We ran RPBE on the (001) face of CoZnGe (space group P4/nmm, #129) and found that its adsorption energy of atomic carbon at the GGA-RPBE level is 3.59 eV, its E_ads of CH3 (RPBE) is 0.60 eV and its E_ads(C) − E_ads(CH3) (RPBE) is 2.98 eV.

When the (100) face of EuNi2Ga3 (space group Cmcm, #63) is calculated with RPBE, the adsorption energy of atomic carbon at the GGA-RPBE level is 2.52 eV.

When the (001) face of NiRhSb3Te (space group P21, #4) is calculated with RPBE, the adsorption energy of atomic carbon at the GGA-RPBE level is 3.84 eV, the E_ads of CH3 (RPBE) is 0.88 eV and the E_ads(C) − E_ads(CH3) (RPBE) is 2.95 eV.

We ran RPBE on the (10-10) face of Pt2SnSb (space group P-6m2, #187) and found that its adsorption energy of atomic carbon at the GGA-RPBE level is 4.02 eV, its E_ads of CH3 (RPBE) is 0.71 eV and its E_ads(C) − E_ads(CH3) (RPBE) is 3.31 eV.

When the (001) face of LaCo2Ge2 (space group I4/mmm, #139) is calculated with RPBE, the adsorption energy of atomic carbon at the GGA-RPBE level is 3.23 eV.

When the (111) face of Mg4Rh4Ir3P6 (space group Pm-3n, #223) is calculated with RPBE, the adsorption energy of atomic carbon at the GGA-RPBE level is 3.22 eV, the E_ads of CH3 (RPBE) is 0.75 eV and the E_ads(C) − E_ads(CH3) (RPBE) is 2.46 eV.

When the (211) surface of Ni2B (space group I4/mcm) is calculated with RPBE, the adsorption energy of atomic carbon at the GGA-RPBE level is 2.30 eV, the adsorption energy of atomic oxygen at the GGA-RPBE level is -0.34 eV and the DFT-RPBE ΔΔE_ads(C − O) is 2.64 eV.

When the (0001) surface of GdIrSn (space group P-62m) is calculated with RPBE, the adsorption energy of atomic carbon at the GGA-RPBE level is 2.21 eV.

We ran RPBE on the (112) face of D022 NbPd3 (space group I4/mmm, #139) and found that its adsorption energy of atomic carbon at the GGA-RPBE level is 2.66 eV, its adsorption energy of atomic oxygen at the GGA-RPBE level is -1.23 eV and its DFT-RPBE ΔΔE_ads(C − O) is 3.89 eV.

When the (001) face of RhGeP (space group P21/c, #14) is calculated with RPBE, the adsorption energy of atomic carbon at the GGA-RPBE level is 3.03 eV, the E_ads of CH3 (RPBE) is 0.16 eV and the E_ads(C) − E_ads(CH3) (RPBE) is 2.87 eV.

We ran RPBE on the (111) surface of PdInSn (space group F-43m) and found that its adsorption energy of atomic carbon at the GGA-RPBE level is 4.56 eV, its E_ads of CH3 (RPBE) is 0.89 eV and its E_ads(C) − E_ads(CH3) (RPBE) is 3.68 eV.

We ran RPBE on the (110) face of PdGa5 (space group I4/mcm, #140) and found that its adsorption energy of atomic carbon at the GGA-RPBE level is 3.72 eV, its E_ads of CH3 (RPBE) is 0.69 eV and its E_ads(C) − E_ads(CH3) (RPBE) is 3.03 eV.